Relaxed structures from a DFT study of the step F* + SiF3* → SiF4 (earlier: SiF4 dissociates at its bond to F) on bare Ru(0001)

They can include metastable forms, forms that only their symmetry keeps from distorting, and reference structures, such as a clean host or a free molecule. Many lattices were held, and may come from another functional. Learned potentials proposed many of the starting structures, and made any amorphous part.

A slab (4 F, 64 Ru and 1 Si atoms), relaxed in r2SCAN+rVV10 with the first 32 atoms held:
69
Lattice="10.788 0 0 -5.394 9.3427 0 0 0 20" pbc="T T F"
Ru 0 1.557 4.75
Ru 2.697 1.557 4.75
Ru 5.394 1.557 4.75
Ru 8.091 1.557 4.75
Ru -1.348 3.893 4.75
Ru 1.349 3.893 4.75
Ru 4.046 3.893 4.75
Ru 6.743 3.893 4.75
Ru -2.697 6.229 4.75
Ru 0 6.229 4.75
Ru 2.697 6.229 4.75
Ru 5.394 6.229 4.75
Ru -4.045 8.564 4.75
Ru -1.348 8.564 4.75
Ru 1.349 8.564 4.75
Ru 4.046 8.564 4.75
Ru 1.349 0.779 6.876
Ru 4.045 0.779 6.876
Ru 6.743 0.779 6.876
Ru 9.44 0.779 6.876
Ru 0 3.114 6.876
Ru 2.697 3.114 6.876
Ru 5.394 3.114 6.876
Ru 8.091 3.114 6.876
Ru -1.348 5.45 6.876
Ru 1.349 5.45 6.876
Ru 4.046 5.45 6.876
Ru 6.743 5.45 6.876
Ru -2.697 7.786 6.876
Ru 0 7.786 6.876
Ru 2.697 7.786 6.876
Ru 5.394 7.786 6.876
Ru 0.012 1.549 9.011
Ru 2.702 1.555 9.012
Ru 5.4 1.561 8.994
Ru 8.096 1.553 9.022
Ru -1.344 3.88 8.974
Ru 1.357 3.891 9.002
Ru 4.053 3.888 8.998
Ru 6.754 3.886 9.005
Ru -2.687 6.224 9.008
Ru 0.016 6.224 8.997
Ru 2.708 6.223 9.006
Ru 5.402 6.223 9.007
Ru -4.039 8.565 9.007
Ru -1.344 8.557 8.991
Ru 1.364 8.561 8.991
Ru 4.058 8.558 9.01
Ru 1.334 0.792 11.049
Ru 4.07 0.778 11.048
Ru 0.001 3.116 11.048
Ru 2.694 3.123 11.048
Ru 5.391 3.137 11.04
Ru 8.109 3.102 11.047
Ru 1.357 5.437 11.048
Ru 4.037 5.45 11.05
Ru 0.03 7.805 11.039
Ru 2.732 7.766 11.044
Ru 5.376 7.793 11.046
Ru 6.733 0.773 11.051
Ru 9.46 0.779 11.05
Ru -1.34 5.434 11.077
Ru 6.713 5.431 11.072
Ru -2.716 7.805 11.066
F -0.033 9.322 12.684
Si -2.13 5.949 13.223
F -2.437 7.555 13.422
F 7.153 5.381 13.522
F -1.337 5.58 14.542

A slab (4 F, 64 Ru and 1 Si atoms), relaxed in rev-vdW-DF2 with the first 32 atoms held:
69
Lattice="10.788 0 0 -5.394 9.3427 0 0 0 20" pbc="T T F"
Ru 0 1.557 4.75
Ru 2.697 1.557 4.75
Ru 5.394 1.557 4.75
Ru 8.091 1.557 4.75
Ru -1.348 3.893 4.75
Ru 1.349 3.893 4.75
Ru 4.046 3.893 4.75
Ru 6.743 3.893 4.75
Ru -2.697 6.229 4.75
Ru 0 6.229 4.75
Ru 2.697 6.229 4.75
Ru 5.394 6.229 4.75
Ru -4.045 8.564 4.75
Ru -1.348 8.564 4.75
Ru 1.349 8.564 4.75
Ru 4.046 8.564 4.75
Ru 1.349 0.779 6.876
Ru 4.045 0.779 6.876
Ru 6.743 0.779 6.876
Ru 9.44 0.779 6.876
Ru 0 3.114 6.876
Ru 2.697 3.114 6.876
Ru 5.394 3.114 6.876
Ru 8.091 3.114 6.876
Ru -1.348 5.45 6.876
Ru 1.349 5.45 6.876
Ru 4.046 5.45 6.876
Ru 6.743 5.45 6.876
Ru -2.697 7.786 6.876
Ru 0 7.786 6.876
Ru 2.697 7.786 6.876
Ru 5.394 7.786 6.876
Ru 0.01 1.549 9.016
Ru 2.701 1.555 9.018
Ru 5.398 1.561 8.999
Ru 8.094 1.554 9.027
Ru -1.345 3.88 8.982
Ru 1.356 3.892 9.006
Ru 4.052 3.888 9.004
Ru 6.752 3.888 9.009
Ru -2.689 6.225 9.014
Ru 0.014 6.227 9.005
Ru 2.705 6.225 9.011
Ru 5.401 6.224 9.014
Ru -4.04 8.565 9.013
Ru -1.346 8.559 8.997
Ru 1.361 8.562 8.999
Ru 4.056 8.558 9.014
Ru 1.335 0.792 11.064
Ru 4.064 0.781 11.065
Ru 6.735 0.776 11.067
Ru 9.455 0.78 11.066
Ru -0.001 3.117 11.064
Ru 2.694 3.122 11.064
Ru 5.391 3.141 11.056
Ru 8.106 3.103 11.063
Ru -1.344 5.436 11.09
Ru 1.355 5.439 11.065
Ru 4.038 5.45 11.066
Ru 6.712 5.435 11.085
Ru -2.722 7.801 11.083
Ru 0.028 7.801 11.056
Ru 2.728 7.768 11.06
Ru 5.38 7.791 11.064
F -0.027 9.333 12.709
Si -2.102 5.943 13.267
F -2.434 7.564 13.46
F 7.202 5.333 13.636
F -1.222 5.6 14.56

A slab (4 F, 64 Ru and 1 Si atoms), relaxed in PBEsol with the first 32 atoms held:
69
Lattice="10.788 0 0 -5.394 9.3427 0 0 0 20" pbc="T T F"
Ru 0 1.557 4.75
Ru 2.697 1.557 4.75
Ru 5.394 1.557 4.75
Ru 8.091 1.557 4.75
Ru -1.348 3.893 4.75
Ru 1.349 3.893 4.75
Ru 4.046 3.893 4.75
Ru 6.743 3.893 4.75
Ru -2.697 6.229 4.75
Ru 0 6.229 4.75
Ru 2.697 6.229 4.75
Ru 5.394 6.229 4.75
Ru -4.045 8.564 4.75
Ru -1.348 8.564 4.75
Ru 1.349 8.564 4.75
Ru 4.046 8.564 4.75
Ru 1.349 0.779 6.876
Ru 4.045 0.779 6.876
Ru 6.743 0.779 6.876
Ru 9.44 0.779 6.876
Ru 0 3.114 6.876
Ru 2.697 3.114 6.876
Ru 5.394 3.114 6.876
Ru 8.091 3.114 6.876
Ru -1.348 5.45 6.876
Ru 1.349 5.45 6.876
Ru 4.046 5.45 6.876
Ru 6.743 5.45 6.876
Ru -2.697 7.786 6.876
Ru 0 7.786 6.876
Ru 2.697 7.786 6.876
Ru 5.394 7.786 6.876
Ru 0.011 1.549 8.99
Ru 2.702 1.555 8.992
Ru 5.398 1.563 8.974
Ru 8.095 1.554 9.001
Ru -1.344 3.88 8.958
Ru 1.356 3.892 8.981
Ru 4.053 3.888 8.978
Ru 6.754 3.887 8.987
Ru -2.69 6.225 8.991
Ru 0.015 6.228 8.98
Ru 2.706 6.224 8.986
Ru 5.402 6.224 8.988
Ru -4.039 8.565 8.988
Ru -1.345 8.558 8.974
Ru 1.363 8.562 8.972
Ru 4.057 8.558 8.99
Ru 1.332 0.794 11.012
Ru 4.071 0.779 11.011
Ru 6.728 0.773 11.013
Ru 9.458 0.781 11.013
Ru 0.001 3.116 11.011
Ru 2.692 3.125 11.011
Ru 5.389 3.14 11.003
Ru 8.109 3.104 11.013
Ru -1.341 5.434 11.035
Ru 1.357 5.436 11.012
Ru 6.711 5.432 11.041
Ru 4.035 5.451 11.012
Ru -2.719 7.805 11.036
Ru 0.029 7.809 11.006
Ru 2.73 7.767 11.007
Ru 5.374 7.794 11.011
F -0.024 9.337 12.634
Si -2.165 5.956 13.163
F -2.477 7.579 13.361
F 7.103 5.39 13.471
F -1.379 5.598 14.504
